Computed values

- interface of SrSnO3 with BaxSr1−xHfO3 (x = 0.5) on Ba0.5Sr0.5HfO3(001): a dielectric-dependent hybrid + SOC (remark: this method failed a lab check: barrier for electrons) barrier height for electrons going from SrSnO3 to Ba0.5Sr0.5HfO3 2.214 eV
- Cu/InAs(110): r2SCAN with HSE06 band edges (remark: this method failed a lab check: a barrier's change between two contacts on one III–V crystal; this method failed a lab check: a barrier's change between two nitrides or other such compounds on Si or Ge) E_c − E_F at the interface -0.49 eV, E_F − E_v at the interface 0.73 eV; vs observed: Cu on InAs: Schottky barrier for holes = 0.38 eV ((110) face, 80 K, p-type, atomically clean or etched surface)